formula & symmetry & case & method & remark & result & measured \\
\hline
Ba$_{3}$SrNi$_{2}$Sb$_{2}$O$_{12}$ & P$\bar{4}$m2 & in the Ba$_{3}$SrNi$_{2}$Bi$_{2}$O$_{12}$ lattice & r2SCAN & - & refractive index at a wavelength of 589 nm 1.790; k (589 nm) 0.314; refractive index at a wavelength of 193 nm 1.954; k (193 nm) 0.229 & - \\
Pd$_{5}$PbSb & P4/mmm & - & PBEsol & doubtful & refractive index at a wavelength of 589 nm 2.266 & - \\
B19 MoIr & Pmma & - & r2SCAN & doubtful: two programs disagree under PBEsol & refractive index at a wavelength of 589 nm 5.026; k (589 nm) 3.036; k (193 nm) 2.972 & - \\
W$_{8}$SiC$_{3}$ & R$\bar{3}$m & - & r2SCAN & doubtful: two programs disagree under PBEsol & refractive index at a wavelength of 589 nm 3.041; k (589 nm) 3.132; k (193 nm) 2.702 & - \\
LaIn$_{2}$BiSe$_{4}$ & P2/m & +2.4% (010) biaxial strain & AM05 & doubtful & refractive index at a wavelength of 589 nm 4.768; k (589 nm) 1.923 & - \\
Na$_{2}$SnSeTe & P2$_{1}$/m & - & HSE06 & - & refractive index at a wavelength of 589 nm 3.138; k (589 nm) 1.452; refractive index at a wavelength of 193 nm 1.624; k (193 nm) 1.613 & - \\
Nb5Mo3 & P4/mmm & - & r2SCAN & doubtful: two programs disagree under PBEsol & refractive index at a wavelength of 589 nm 3.502; k (589 nm) 3.774 & - \\
Pd$_{3}$C & P6$_{3}$22 & - & r2SCAN & doubtful: two programs disagree under PBEsol & refractive index at a wavelength of 589 nm 2.552; refractive index at a wavelength of 193 nm 1.421 & - \\
Ag$_{4}$C$_{4}$N$_{4}$Te$_{3}$S & Pm & +4.5% (001) biaxial strain & PBEsol & - & refractive index at a wavelength of 589 nm 2.550; refractive index at a wavelength of 193 nm 1.633; k (193 nm) 1.022 & - \\
SbNiF$_{6}$ & R$\bar{3}$ & at a pressure of 6 GPa & r2SCAN & - & refractive index at a wavelength of 589 nm 2.033; k (589 nm) 1.016; k (193 nm) 0.595 & - \\
ZrAu$_{5}$Ag$_{2}$ & I4/mmm & - & r2SCAN & doubtful: two programs disagree under PBEsol & refractive index at a wavelength of 589 nm 2.884; k (589 nm) 3.484; refractive index at a wavelength of 193 nm 1.241 & - \\
Zr$_{2}$AuIn$_{3}$ & R$\bar{3}$m & - & SOGGA11 & doubtful & refractive index at a wavelength of 589 nm 3.421 & - \\
Ti$_{3}$RuRh$_{2}$ & P4/mmm & - & r2SCAN & doubtful: two programs disagree under PBEsol & refractive index at a wavelength of 589 nm 3.897; k (589 nm) 2.426 & - \\
Mn$_{6}$BSi$_{2}$ & P$\bar{6}$2m & magnetic ordering: ferromagnetic & PBEsol & - & refractive index at a wavelength of 589 nm 2.941; refractive index at a wavelength of 193 nm 2.110; k (193 nm) 2.058 & - \\
Hf$_{2}$TiSe$_{3}$Te$_{3}$ & P3m1 & - & r2SCAN+rVV10 & - & refractive index at a wavelength of 589 nm 2.960; refractive index at a wavelength of 193 nm 1.865; k (193 nm) 1.805 & - \\
Pd4Au5 & C2/m & - & SCAN & doubtful & refractive index at a wavelength of 589 nm 2.231; k (589 nm) 3.691 & - \\
W$_{5}$Mo$_{7}$ & P2/m & -2% (001) biaxial strain & r2SCAN & doubtful & refractive index at a wavelength of 589 nm 3.856 & - \\
BaSrSb2O6 & Cm & - & r2SCAN & doubtful: two programs disagree under PBEsol & refractive index at a wavelength of 589 nm 3.487 & - \\
Ti$_{2}$Co$_{4}$GaAl & P4/mmm & - & PBEsol & doubtful: two programs disagree under PBEsol & refractive index at a wavelength of 589 nm 5.098; k (589 nm) 2.970; k (193 nm) 2.082 & - \\
PdPt$_{3}$Sn$_{8}$ & Pm$\bar{3}$m & - & AM05 & doubtful & refractive index at a wavelength of 589 nm 2.947; refractive index at a wavelength of 193 nm 0.951 & - \\
Ag$_{2}$HgPbS$_{2}$Te$_{2}$ & Aem2 & - & PBEsol & doubtful & refractive index at a wavelength of 589 nm 2.867 & - \\
Zr2MoGe2Si4 & C2 & at 6 GPa & PBEsol & doubtful: two programs disagree under PBEsol & refractive index at a wavelength of 589 nm 4.510 & - \\
hafnium disulfide & P$\bar{6}$m2 & - & B3PW91 & doubtful & refractive index at a wavelength of 589 nm 3.072; k (589 nm) 0.070 & HfS2 (P-3m1): refractive index 2.49 \\
silver pyrosilicate & P2/c & - & GW (G₀W₀@PBEsol) & - & refractive index at a wavelength of 589 nm 2.462; refractive index at a wavelength of 193 nm 2.012; k (193 nm) 0.839 & - \\
GeMg$_{4}$O$_{5}$ & I4/mmm & at a pressure of 15 GPa & r2SCAN & - & refractive index at a wavelength of 589 nm 1.985; refractive index at a wavelength of 193 nm 1.994; k (193 nm) 0.303 & - \\
Au$_{2}$Ag$_{2}$Ga & P4/mbm & -3% uniaxial deformation along [110] & r2SCAN & - & refractive index at a wavelength of 589 nm 0.848; k (193 nm) 1.439 & - \\
Ba$_{3}$SrNi$_{2}$As$_{2}$O$_{12}$ & P$\bar{4}$m2 & - & r2SCAN & doubtful: a missing or small moment may come from starting with too little spin, or none & refractive index at a wavelength of 589 nm 1.227; k (589 nm) 1.949; refractive index at a wavelength of 193 nm 1.855; k (193 nm) 0.149 & - \\
In$_{4}$Al$_{2}$Sb$_{3}$As$_{3}$ & P$\bar{4}$m2 & +2.4% (001) biaxial strain & r2SCAN & doubtful & refractive index at a wavelength of 589 nm 3.869; k (589 nm) 1.010 & - \\
Pb3HgTe4 & P4/mmm & at 6 GPa & rMS-RPBEl & doubtful & refractive index at a wavelength of 589 nm 4.029 & - \\
SrAuNiBiSb & P4/nmm & - & SG4 & doubtful & refractive index at a wavelength of 589 nm 2.652 & - \\
bcc niobium & - & - & PBEsol & doubtful: two programs disagree under PBEsol & refractive index at a wavelength of 589 nm 2.916 & refractive index 2.83 (at 632.8 nm) \\
KRuS$_{3}$ & R$\bar{3}$m & - & PBEsol & doubtful: two programs disagree under PBEsol & refractive index at a wavelength of 589 nm 2.454 & - \\